First-principles data

We ran r2SCAN+rVV10 on a C atom (in C6H17N3Sn; bonded to 2 H and N) of the adsorbed product of the step O-Sn(NMe2)3* + H → O-Sn(NMe2)2(NMeCH2)* + H2 (earlier: Sn(NMe2)4 binds at O-H and loses NMe2 as HNMe2) on α-cristobalite SiO2(101) with 4.9 single silanols per nm² (coverage 0.61 per nm²) (remark: the product may have lower forms) and found that its bond length C-H is 1.08 Å, its bond length C-N is 1.38 Å and its height above the adsorbate-free surface's top heavy atom is 3.7 Å.